First-principles data

Task: estimate the r2SCAN+U result for a (001) slab of CrBa2O4 in No. 14 (outermost layer Ba, subsurface O, pattern: 1 of 2 that end so).
Answer: site-projected magnetic moment of the outermost Cr atoms 1.47 μ_B

Q: What does r²SCAN give for Vac_{Ge}^{×} in GaMn4GeC2 in No. 187 (Ge-rich)?
A: The formation energy before relaxation is 1.06 eV and the change in net magnetic moment is 2.6 μ_B.

Task: estimate the PBE0 result for a nearest-neighbor F_{O}–H_{i} pair in zircon-type ZrSiO4.
Answer: pairing energy (energy cost of separating the pair) for F_{O}^{•} + H_{i}^{•} → (F_{O}-H_{i})^{••} -0.23 eV, pairing energy (energy cost of separating the pair) for F_{O}^{•} + H_{i}′ → (F_{O}-H_{i})^{×} 1.31 eV and pairing energy (energy cost of separating the pair) for F_{O}^{×} + H_{i}′ → (F_{O}-H_{i})′ 1.09 eV

Task: estimate the r2SCAN+rVV10 with HSE06 band edges result for S vacancy in Cd3TeS2 in Fdd2 (site 8a at 0 0 0.14, in the growth that favours it most) (remark: further charges may be stable).
Answer: defect formation energy ΔHD,q (q = +2, EF = EV) -0.33 eV and defect formation energy ΔHD,q (q = 0, EF = EV) 1.32 eV

Q: What does r²SCAN give for a (121) slab of ScGdS3 in No. 62 (outermost layer S, subsurface 2 S)?
A: The surface energy per unit area is 0.81 J m⁻².

Task: estimate the r2SCAN+rVV10 with HSE06 band edges result for La on Sr's site in Sr2TbAlSe5 in Cmc21 (site 4a at 0 0.12 0, in the growth that favours it most) (remark: further charges may be stable).
Answer: defect formation energy ΔHD,q (q = +1, EF = EV) -1.73 eV and defect formation energy ΔHD,q (q = 0, EF = EV) 0.70 eV

Task: estimate the r2SCAN with HSE06 band edges result for N_{P} in SrP2 in No. 14 (site 4e at 0.29 0.63 0.93).
Answer: E(1+/0) - E_VBM 0.10 eV, E_CBM - E(1+/0) 1.35 eV, E(0/2-) - E_VBM 1.42 eV and E_CBM - E(0/2-) 0.03 eV

Q: What does r2SCAN with HSE06 band edges give for In vacancy in calcite-type InBO3 in R-3c (in the growth that favours it most) (remark: further charges may be stable)?
A: The defect formation energy ΔHD,q (q = +1, EF = EV) is 6.93 eV, the defect formation energy ΔHD,q (q = 0, EF = EV) is 8.03 eV, the defect formation energy ΔHD,q (q = -1, EF = EV) is 9.57 eV, the defect formation energy ΔHD,q (q = -2, EF = EV) is 10.03 eV and the defect formation energy ΔHD,q (q = -3, EF = EV) is 12.71 eV.